{"formula": "scandium aluminum nitride ScAlN₂", "sg": "P4/mmm, no. 123", "xc": "SCAN", "min. optical phonon freq. at Γ (imag. as negative) [cm⁻¹]": 116.3}
{"formula": "potassium iron vanadium oxide K₅Fe₂VO₆", "sg": "I4̄2d, no. 122", "xc": "PBE+U", "magnetic moment [μB per atom]": 0.4}
{"formula": "GePd₂Si", "sg": "P2₁, no. 4", "case": "uniaxial [010] strain of -3%", "xc": "vdW-DF-cx", "density of states within about 0.2 eV of the Fermi energy [states/eV per atom]": 0.295}
{"formula": "W-Mo compound WMo₂", "sg": "Fmmm, no. 69", "xc": "DFT (PBEsol)", "density of states within about 0.2 eV of the Fermi energy [states/eV per atom]": 0.571, "average vF [10⁵ m/s]": 7.346}
{"formula": "titanium tantalum carbide TiTaC₂", "sg": "R3̄m, no. 166", "case": "uniaxial [11̄00] strain of -0.8%", "xc": "DFT (PBEsol)", "density of states within about 0.2 eV of the Fermi energy [states/eV per atom]": 0.293, "elastic strain energy [meV atom⁻¹]": 1.055, "uniaxial stress σ (positive in tension) [GPa]": -4.020}
{"formula": "Hg₃SeTe₂", "sg": "P3̄m1, no. 164", "xc": "SevenNet-l3i5 (machine-learned potential)", "formation energy [eV per atom]": 0.0}
{"formula": "tetragonal HfO₂", "case": "ε_biax = +3% in the (110) plane, all other strains zero", "xc": "DFT (PBE)", "⟨dNN⟩ [Å]": 2.067, "minimum first-shell coordination distance d_min of O [Å]": 2.067, "longest O–X distance (X = first-shell neighbor) [Å]": 2.067}
{"formula": "Al₃B₅N₈", "sg": "Cm, no. 8", "case": "uniaxial [100] strain of -2%", "xc": "PET-OMat-S (machine-learned potential)", "mean atomic volume [Å^3/atom]": 8}
{"formula": "Ni-Ag-Cu compound Ni₂Ag₃Cu₁₁", "sg": "P3m1, no. 156", "xc": "DFT-LDA", "density of states within about 0.4 eV of the Fermi energy [states/eV per atom]": 0.441}
{"formula": "scandium gallium aluminum oxide ScGaAl₂O₆", "sg": "R3, no. 146", "case": "ε_biax = +4.5% in the (0001) plane, all other strains zero", "xc": "CHGNet 0.3.0 (machine-learned potential)", "elastic strain energy [meV atom⁻¹]": 55.08, "⟨σ∥⟩ (tension positive) [GPa]": 19.09}
{"formula": "Mn-Fe-Co compound Mn₂FeCo", "sg": "P4mm, no. 99", "case": "-0.75% isotropic strain within the (110) plane", "xc": "MEAM (force field)", "elastic strain energy [meV atom⁻¹]": 1.289, "⟨σ∥⟩ (tension positive) [GPa]": -2.371}
{"formula": "molybdenum vanadium telluride MoVTe₄", "sg": "P6̄m2, no. 187", "case": "-0.75% isotropic strain within the (0001) plane", "xc": "r2SCAN meta-GGA", "magnetic moment [μB per atom]": 0.2}
{"formula": "L12 FePt₃", "xc": "PET-OMat-S (machine-learned potential)", "remark": "not the ground state", "B0 [GPa]": 205}
{"formula": "cadmium selenide CdSe", "sg": "P3₂21, no. 154", "xc": "PBE+D3(BJ)", "stiffness matrix element C33 [GPa]": 69.48, "stiffness matrix element C44 [GPa]": 15.33, "polycrystalline longitudinal elastic wave velocity vl [km/s]": 2.623, "polycrystalline transverse sound velocity [km/s]": 1.611, "elastic-constant Debye temperature TD [K]": 183.1, "measured": "CdSe (P63mc): longitudinal speed of sound 3.63 km/s, transverse speed of sound 1.54 km/s (300 K), Debye temperature 181.7 K (at 0 K)"}
{"formula": "trirutile MgO₆Ta₂", "xc": "WC", "hole conductivity effective mass (directional harmonic mean) [m₀]": 1.966}
{"formula": "silver tin fluoride Ag₂SnF₆", "sg": "P3̄1m, no. 162", "xc": "HSE06 hybrid DFT", "calculated Eg (direct) [eV]": 3.429}